First-principles data

| formula | case | functional | remark | energy of the solute at its most stable segregation site minus that on a substitutional site in bulk MoSi2 [eV] |
|---|---|---|---|---|
| Mo_Si substitutional defect at the (103) symmetric [010]-tilt grain boundary in C11b MoSi2 | antisite areal density 1/0.99 nm⁻² | RPBE | not checked against measurements | -1.58 |